Computed values

With r²SCAN+rVV10, we obtain for Cs$_2$PdH$_4$ in P4$_2$/mnm an electron band mass of 1.20 m_0.
Calculations on Ba$_5$SiO$_4$Cl$_6$ in C2/c with r²SCAN yield an electron band mass of 0.65 m_0.
With r²SCAN, we obtain for Li$_4$SnO$_4$ in Cmcm an electron band mass of 0.55 m_0.
Calculations on Li4CoSnO6 in C2 with r²SCAN+U yield an electron band mass of 12.00 m_0.